DFT results

With r2SCAN+rVV10, we obtain for a neutral O vacancy (next to 1 Hf and 2 Zn) in Zn4HfSnO8 (P2/m) (28-atom cell) a calculated widest gap near the Fermi level of 1.432 eV and a calculated gap between filled and empty levels of 1.432 eV.